DFT results

| crystal | case | method | remark | result |
|---|---|---|---|---|
| reduced-density amorphous InGaZnO4 (ρ = 5.24 g cm⁻³) | Zn atom (bonded to 4 O at 1.96 to 2.12 Å), melt-quench model no. 6, without defects | DFT (r2SCAN) | such values missed their lab check; a learned potential made the glass | zinc-67 quadrupolar coupling C_Q 10.4 MHz; asymmetry parameter of the nuclear quadrupole interaction 0.80 |
| gallium zinc oxide (amorphous, 1 Ga per 5 Zn) | Zn atom (bonded to 4 O; 3.72 Å from the defect) (the higher in coupling of 2 such) at an O vacancy holding two H (charge +2; as one H on metal and a hydroxyl; the missing O was bonded to 2 Ga and 1 Zn; nearest metals Ga at 1.4 Å, Zn at 1.9 Å, Ga at 2.3 Å, Zn at 3.6 Å and Zn at 3.6 Å) | HSE06 on r2SCAN geometries | such values missed their lab check; a learned potential made the glass; includes a lasting rearrangement of the glass; the sign means little, as η is near 1 | zinc-67 quadrupolar coupling C_Q -16.5 MHz |